Computed values

At the transition-state theory with Eckart tunneling on ωB97M-V//ωB97X-D3(BJ) level, the gas-phase ligand exchange Nb((CH3)3CN)(N(CH3)2)3 + BCl3 → Nb((CH3)3CN)(N(CH3)2)2Cl + BCl2N(CH3)2 (remark: not checked against measurements; in ωB97M-V at 300 °C it's limited by collisions, so only an upper bound; overstated, as the saddle lies below the reactants) shows a log10 of the bimolecular rate constant in cm³/(molecule·s) at 100 °C (high-pressure limit) of -9.6, a log10 of the bimolecular rate constant in cm³/(molecule·s) at 200 °C (high-pressure limit) of -9.6, a log10 of the bimolecular rate constant in cm³/(molecule·s) at 300 °C (high-pressure limit) of -9.5 and a log10 of the bimolecular rate constant in cm³/(molecule·s) at 400 °C (high-pressure limit) of -9.5.